Calculated properties

crystal & space group & system & functional & result \\
\hline
AlC$_{4}$N$_{8}$Nb & P2/c & - & r2SCAN+D4 & calculated VBM–CBM gap 1.90 eV \\
Na2Pt(BO3)2 & R-3 & temperature: 300, grain: 20 & Boltzmann equation in PET-MAD (on a structure that the potential relaxed and DFT didn't) & average lattice thermal conductivity at room temperature from the Boltzmann transport equation with a machine-learned potential 6.10 W m-1 K-1; maximum directional lattice thermal conductivity κ$_{lat}$ at room temperature (BTE with MLIP force constants) 7.30 W m-1 K-1; Boltzmann-transport lattice thermal conductivity κ$_{l}$ along the poorest-conducting direction at room temperature from a machine-learned force field 3.70 W m-1 K-1; max-to-min anisotropy ratio of the phonon thermal conductivity at room temperature from BTE calculations with a machine-learned force field 1.98; MLIP-BTE average κ$_{lat}$ at room temperature with no isotope scattering 6.20 W m-1 K-1; mode-averaged relative phonon linewidth ⟨Γ/ω⟩ (MLFF + BTE, 300 K) 2.1 % \\
Li$_{6}$O$_{6}$Te & R$\bar{3}$ & - & r2SCAN+rVV10 & formation enthalpy -2.00 eV atom⁻¹ \\
F$_{6}$Rb$_{3}$Y & Fm$\bar{3}$m & - & r2SCAN+rVV10 & density 3.56 g cm⁻³; energy above the lowest-energy combination of other phases 84 meV/atom; cohesive energy 4.75 eV atom⁻¹ \\
Na$_{2}$Nb$_{4}$O$_{11}$ & Cmm2 & - & at 0 K, r2SCAN & maximum clamped Pockels coefficient r^S 42.35 pm/V; largest n³r at constant strain 467.8 pm/V; clamped (n³r/ε)_max with ε along the field 15.14 pm/V \\
K$_{3}$S$_{2}$Te$_{2}$V & Fmm2 & - & r2SCAN+rVV10 & density 3.10 g cm⁻³; energy above the lowest-energy combination of other phases 76 meV/atom; cohesive energy 3.48 eV atom⁻¹ \\
AlO$_{4}$V & Cmcm & - & HSE06 hybrid DFT & calculated lowest direct bandgap 4.75 eV \\
AuNb$_{6}$Rh & Pm$\bar{3}$ & - & r2SCAN meta-GGA & net magnetization 0.00 μB per atom \\
Cs$_{3}$Se$_{4}$Ta & Pnma & - & r2SCAN+rVV10 with independent particles and HSE06's gap, where absorption reaches 1 per μm & absorption onset (α = 1 μm⁻¹) 3.42 eV \\
RbBaP & Pnma & - & perturbation theory for the dielectric response (r2SCAN) & high-frequency dielectric constant ε$_{∞}$ used in the polaron model 5.98 \\
α-Hg2MoO4 & C2/c & - & r2SCAN+D4 & minimum splitting between the top two valence bands near the VBM 0.63 eV; effective hole mass m$_{h}$* along the direction of smallest mass 0.43 m₀; largest principal effective mass of holes 1.12 m₀; VB1–VB2 splitting at the VBM 0.84 eV; average in-plane hole effective mass 0.57 m₀ \\
Ag$_{2}$Al$_{12}$O$_{24}$Sr$_{7}$ & R3m & - & r2SCAN with independent particles and HSE06's gap, at 589 nm & birefringence Δn at 589 nm for a photon energy below the direct gap 0.080; refractive index n at 589 nm (below the direct band gap) 1.91 \\
AsI$_{6}$Sb & R3 & - & r2SCAN+rVV10 & density 5.08 g cm⁻³; energy above the lowest-energy combination of other phases 5 meV/atom; cohesive energy 2.10 eV atom⁻¹ \\
Pb3Br2Cl4 & P212121 & - & HSE06 hybrid DFT & calculated VBM–CBM gap 4.47 eV \\
Ca$_{5}$O$_{9}$ & R$\bar{3}$m & - & HSE06 hybrid DFT & formation enthalpy -2.04 eV atom⁻¹ \\
Br$_{3}$InSn & Cmcm & - & r2SCAN+rVV10 with independent particles and HSE06's gap & high-frequency dielectric constant ε$_{∞}$ in the independent-particle approximation 6.06; polarization anisotropy of the absorption onset 0.36 eV; photovoltaic efficiency limit for an absorber thickness of 500 nm 10.7 %; α at λ = 589 nm 0.00 per μm \\
AgBiLi$_{2}$Se$_{3}$ & Cc & - & a fit to the RPA's screening (on r2SCAN's bands) & inverse screening length 1.18 Å⁻¹ \\
HgNb$_{4}$ & I4/mmm & - & r2SCAN+rVV10 & formation enthalpy 0.07 eV atom⁻¹ \\
β-BiKSe$_{2}$ & - & - & DD-r2SCANH with spin-orbit coupling & difference between the lowest direct and fundamental band gaps (E$_{dir}$ − E$_{g}$) in DD-r2SCANH 0.28 eV \\
K2Pd(OH)6 & R-3 & - & the Bethe-Salpeter equation (on r2SCAN's bands) & S$_{1}$ exciton binding energy (BSE) 2.132 eV; energy of the first non-dark singlet exciton relative to the lowest singlet 1404 meV; exciton singlet–triplet splitting 441.1 meV \\
Cu2SbAsS4 & P21/c & - & HSE06 hybrid DFT & calculated lowest direct bandgap 1.55 eV \\
As$_{3}$Cl$_{2}$LiO$_{4}$ & P2$_{1}$ & - & r2SCAN+rVV10 & formation enthalpy -1.38 eV atom⁻¹ \\
In$_{3}$NbS$_{2}$ & P$\bar{3}$m1 & - & optB86b-vdW & net magnetization 0.00 μB per atom \\
HfZnGaAl & Pmmm & - & phonons alone in r2SCAN, at 300 K & electron mean free path λ at room temperature (r2SCAN) 20.7 nm \\